Calculated properties

| Crystal | System | Method | Remark | net Ni GPC at 400 °C [atoms/nm²] |
|---|---|---|---|---|
| three-reactant thermal ALD of nickel on the Ni(111) facet, with a Ni(CO)4 dose, then a NH3 dose, then a H2 dose | doses: 10 Pa for 2 s then 100 Pa for 10 s then 100 Pa for 10 s, with 5 s purges | a mean-field microkinetic model on r²SCAN+rVV10//rev-vdW-DF2 (worse than guessing on published processes) | this model missed its lab check; the model has no sink for the precursor's carbon, so any that stays limits growth; unlimited, CVD-like growth from an endless supply of gas | 160000 |